- Cr8FeZn3Se16 in R3m: DFT (r2SCAN) energy above hull 0.0 meV/atom, cohesive energy 3.59 eV/atom, density 5.49 g/cm³